Computed values

With hybrid DFT (HSE06), we obtain for the point defect As_{C} in Si₂CN₄ (space group Aea2) (remark: this charge state isn't settled) a distance from the As atom to its nearest neighbour, N (charge -3) of 1.70 Å and a displacement of the As atom from the lattice site (charge -3) of 0.97 Å.

With DD-RSH-CAM, we obtain for interstitial As in wurtzite AlN (space group P63mc) (remark: the guest may have taken a host atom's site; this charge state isn't settled) a distance from the As atom to its nearest neighbour, N (charge +5) of 1.75 Å and a distance from the As atom to its nearest neighbour, Al (charge -3) of 2.15 Å.

Calculations on the point defect Asᵢ in sinoite (Si₂ON₂) with DFT (r2SCAN) yield a distance from the As atom to its nearest neighbour, N (charge +3) of 2.12 Å, a distance from the As atom to its nearest neighbour, O (charge +2) of 2.10 Å, a distance from the As atom to its nearest neighbour, O (charge +1) of 2.21 Å, a distance from the As atom to its nearest neighbour, O (charge 0) of 2.11 Å, a distance from the As atom to its nearest neighbour, O (charge -1) of 2.15 Å and a distance from the As atom to its nearest neighbour, Si (charge -3) of 2.21 Å.

With hybrid DFT (HSE06), we obtain for As on Si's site in beta-Si3N4 (space group P63/m) (remark: this charge state isn't settled) a distance from the As atom to its nearest neighbour, N (charge -5) of 1.99 Å and a displacement of the As atom from the lattice site (charge -5) of 2.39 Å.

With DFT (r2SCAN), we obtain for the point defect As_{Al} in ordered Sc₀.₁₂₅Al₀.₈₇₅N (space group Cm) (ordered compound, not a random alloy, Wyckoff site 2a, 4 × N at d_avg = 1.91 Å) a distance from the As atom to its nearest neighbour, N (charge 0) of 1.90 Å, a displacement of the As atom from the lattice site (charge 0) of 0.08 Å, a distance from the As atom to its nearest neighbour, N (charge -2) of 2.02 Å, a displacement of the As atom from the lattice site (charge -2) of 0.51 Å, a distance from the As atom to its nearest neighbour, N (charge -3) of 2.04 Å and a displacement of the As atom from the lattice site (charge -3) of 0.74 Å.

Calculations on As on Al's site in Al7BN8 (space group Cm) (an ordered alloy, on the 4b site with 4 N neighbours at a mean 1.90 Å) with DFT (r2SCAN) yield a distance from the As atom to its nearest neighbour, N (charge +2) of 1.74 Å, a displacement of the As atom from the lattice site (charge +2) of 0.11 Å, a distance from the As atom to its nearest neighbour, N (charge 0) of 1.92 Å, a displacement of the As atom from the lattice site (charge 0) of 0.30 Å, a distance from the As atom to its nearest neighbour, N (charge -2) of 2.04 Å and a displacement of the As atom from the lattice site (charge -2) of 0.52 Å.

With DD-RSH-CAM, we obtain for interstitial As in InAl7N8 (space group Cm) (an ordered alloy) a distance from the As atom to its nearest neighbour, N (charge +3) of 1.85 Å, a distance from the As atom to its nearest neighbour, N (charge +1) of 1.72 Å, a distance from the As atom to its nearest neighbour, N (charge 0) of 1.78 Å and a distance from the As atom to its nearest neighbour, N (charge -1) of 1.85 Å.